## MnFe2Ge (space group F-43m), (110) facet, 7.9 Å thick
HSE06 results
theoretical band-gap energy: 0.00 eV

## Ti2WCo3Ge3 (space group Amm2), (010) facet, 20.9 Å thick
PBEsol results
net magnetic moment μ: 0.13 μB per atom

## Zr2Pd9Ga (space group P4/mmm), point defect Ta_Zr, 1/4 substitution
r2SCAN+SOC results
DOS within ~0.4 eV of EF: 0.161 states/eV per atom

## Ga4P2AsSb (space group P-4m2), point defect As_P (q = 0), 32-atom cell, chemical potentials of the pure elements
r2SCAN results
defect formation energy: 0.05 eV

## FeZn2Ga6 (space group P-62m)
MS-B86bl results
DOS within ~0.4 eV of EF: 0.530 states/eV per atom

## K2N2F (space group C2/m)
PBEsol results
remark: without LO-TO splitting
highest optical phonon frequency at Γ: 1903 cm⁻¹

## Cu2HgSnS3Te (space group Cm), point defect As_S (site 2 of 2), 1/12 substitution
HSE06 results
DOS within ~0.4 eV of EF: 0.208 states/eV per atom

## CsK2Br3 (space group I4/mmm)
PBEsol results
isotropic shear modulus μ (Hill approximation): 6.72 GPa
Young's modulus E in the Hill approximation: 17.35 GPa
elastic stiffness constant C11: 22.23 GPa
elastic stiffness constant C12: 14.76 GPa
elastic stiffness constant C13: 4.43 GPa
elastic stiffness constant C33: 32.71 GPa

## YPdSn (space group P-62m)
PBEsol results
ΔEf: -1.00 eV atom⁻¹

## BaSrIrAl (space group Cm)
PBEsol results
bulk modulus: 24 GPa

## CsRbK2Pt2Te4 (space group C2)
SOGGA11 results
ΔEf: -0.68 eV atom⁻¹

## Mg3CuAl3Ge2 (space group P31m)
r2SCAN-L results
DOS within ~0.4 eV of EF: 0.254 states/eV per atom

## damiaoite (PtIn2), point defect Li_In, 1/16 substitution
HSE06 results
DOS within ~0.4 eV of EF: 0.331 states/eV per atom

## cotunnite-type ZrO2 (space group Pnma)
PBEsol results
remark: doubtful: two programs disagree under PBEsol
index of refraction at 193 nm: 3.368
observed: ZrO2 (phase not stated): refractive index = 2.1 (at 633 nm)

## HfW3Mo4N8 (space group Pm), point defect C_N (site 2 of 8), 1/16 substitution
HSE06 results
remark: doubtful: it includes the strain energy of another functional's geometry
substitution energy E_sub: 1.12 eV

## BaZrIr (space group P4/nmm), (100) surface, 11.7 Å film
HSE06 results
DOS within ~0.2 eV of EF: 0.921 states/eV per atom

## ordered Ge0.4Si0.6C, point defect P_Si (site 2 of 3) in a sheet, 1/12 substitution
r2SCAN+SOC results
remark: doubtful
vacuum work function: 4.47 eV

## Ti3Co2Cu, thin (110)-oriented layer, about 8 Å thick, with rhodium in place of the outermost cobalt
r2SCAN results
net magnetic moment μ: 0.10 μB per atom

## Li2NbF6 (space group P-31m), (10-11) surface, 12.5 Å film
r2SCAN+rVV10 results
DOS within ~0.2 eV of EF: 1.086 states/eV per atom

## MnNiSe2 (space group P-3m1)
TM results
remark: doubtful
net magnetic moment μ: 0.75 μB per atom

## NpSeO5, N substituting for O (site 3 of 3) in a sheet, 5% N
PBEsol results
remark: doubtful
vacuum work function: 5.78 eV

## NbVO5 (space group P2_1/m), point defect Ta_V, dopant: Ta, 12.5%
HSE06 results
theoretical largest spacing between adjacent energy levels near the Fermi level: 3.413 eV
theoretical energy gap between occupied and unoccupied states: 3.413 eV

## ZnS (space group P3m1), Si substituting for S (site 6 of 8), 1 in 24
B1WC results
remark: doubtful: the moment doesn't fit the electron count, so bands are partly filled on this k-mesh
theoretical largest spacing between adjacent energy levels near the Fermi level: 1.178 eV
theoretical energy gap between occupied and unoccupied states: 0.000 eV
total spin magnetic moment of the cell: 1 μB
maximum atom-resolved spin moment: 0.201 μB
observed: undoped ZnS (cubic, F-43m): band gap = 3.8 eV (single crystal)

## LiInPb2O6 (space group R3), point defect In_Pb (q = 0) (site 2 of 2), 30-atom cell, chemical potentials of the pure elements
SevenNet-l3i5+D3(BJ) (machine-learned potential) results
defect formation energy: -0.60 eV